* nickel phosphorus triselenide (R-3): r2SCAN+rVV10 band gap pressure coefficient -53.0 meV/GPa, theoretical slope of Eg versus the natural logarithm of volume 1.42 eV, theoretical volume deformation potential of the minimum direct band gap 1.56 eV, log-log slope of magnetic moment versus volume 0.15, bulk modulus of elasticity 26.7 GPa
* Co3(P2O7)2 (P21/c): r2SCAN+U band gap pressure coefficient -8.3 meV/GPa, theoretical slope of Eg versus the natural logarithm of volume 0.55 eV, theoretical volume deformation potential of the minimum direct band gap 0.54 eV, log-log slope of magnetic moment versus volume -0.02, bulk modulus of elasticity 65.5 GPa
* chromic arsenate (Imma): r2SCAN+U band gap pressure coefficient 24.3 meV/GPa, theoretical slope of Eg versus the natural logarithm of volume -2.49 eV, log-log slope of magnetic moment versus volume 0.13, bulk modulus of elasticity 102 GPa
* Rb4MnF6 (R-3c): r2SCAN+U band gap pressure coefficient 105 meV/GPa, theoretical slope of Eg versus the natural logarithm of volume -3.23 eV, theoretical volume deformation potential of the minimum direct band gap -3.16 eV, log-log slope of magnetic moment versus volume 0.00, bulk modulus of elasticity 30.7 GPa
* neodymium oxysulphide (P-3m1): r²SCAN (remark: 4f levels left out) band gap pressure coefficient 19.4 meV/GPa, theoretical slope of Eg versus the natural logarithm of volume -2.23 eV, theoretical volume deformation potential of the minimum direct band gap -3.47 eV, bulk modulus of elasticity 115 GPa
* CaLaPTe (R3m): r2SCAN+rVV10 band gap pressure coefficient -44.6 meV/GPa, theoretical slope of Eg versus the natural logarithm of volume 2.47 eV, theoretical volume deformation potential of the minimum direct band gap 2.05 eV, bulk modulus of elasticity 55.4 GPa
* Ca3PbH2 (Cmcm): r²SCAN band gap pressure coefficient -6.2 meV/GPa, theoretical slope of Eg versus the natural logarithm of volume 0.23 eV, theoretical volume deformation potential of the minimum direct band gap 0.23 eV, bulk modulus of elasticity 36.1 GPa
* Mg3Al14O24 (Cm): r²SCAN band gap pressure coefficient 42.4 meV/GPa, theoretical slope of Eg versus the natural logarithm of volume -8.52 eV, theoretical volume deformation potential of the minimum direct band gap -8.47 eV, bulk modulus of elasticity 201 GPa